First-principles data

compound & case & theory & minimum Cl(molecule)–W(surface) distance [Å] & Mo height of the precursor above the pristine layer's top heavy atom [Å] & Bader net charge of the adsorbate [e] \\
\hline
clean W(110) & MoCl5 adsorbed on a full inhibitor layer of 2,2,6,6-tetramethyl-3,5-heptanedione (enol) (bound by Hthd → C11H19O2* + ½ H2; 1.3 per nm²), 1.48 nm² cell & r2SCAN+rVV10 & 2.54 & -0.5 & -1.50 \\